{"compound": "Y2Ir6Al3B", "space_group": "P-6m2", "method": "DFT (PBEsol)", "remark": "doubtful: the cell and its end members may not have kept one structure", "energy of mixing ΔE_mix (reference states: YIr₃B₂ and YIr₃Al₂, both in space group P6/mmm) [meV atom⁻¹]": 74.15}